DFT results

diffusion of O along the Σ11 (113)[1-10] symmetric tilt GB in fcc Cu | r2SCAN meta-GGA (remark: this method missed its lab check) | diffusion activation energy along [1-10], including any defect formation 0.74 eV | diffusion activation energy along [33-2], including any defect formation 0.94 eV | activation energy in the easiest direction minus the bulk value 0.14 eV | activation energy in the easiest direction minus the bulk value, plus the segregation energy -0.54 eV
C in fcc Rh: grain-boundary diffusion, Σ9 (221)[1-10] symmetric tilt | r2SCAN meta-GGA (remark: this method missed its lab check) | diffusion activation energy along [1-10], including any defect formation 0.47 eV | diffusion activation energy along [11-4], including any defect formation 1.82 eV | activation energy in the easiest direction minus the bulk value -1.14 eV | activation energy in the easiest direction minus the bulk value, plus the segregation energy -1.78 eV
O diffusion in bulk fcc Al | DFT (PBEsol) (remark: the same calculation in r2SCAN missed its lab check) | Q<sub>d</sub>, including any defect formation 1.04 eV
Mo self-diffusion along the Σ5 (210)[001] symmetric tilt grain boundary in bcc Mo | DFT (PBEsol) (remark: the same calculation in r2SCAN missed its lab check; may depend on the cell's width) | diffusion activation energy along [001], including any defect formation 0.88 eV | diffusion activation energy along [1-20], including any defect formation 2.24 eV | activation energy in the easiest direction minus the bulk value -3.34 eV
W self-diffusion along the Σ7 (321)[-111] symmetric tilt grain boundary in bcc W | RPBE (remark: the same calculation in r2SCAN missed its lab check) | diffusion activation energy along [-111], including any defect formation 2.84 eV | diffusion activation energy along [1-45], including any defect formation 3.67 eV | activation energy in the easiest direction minus the bulk value -2.04 eV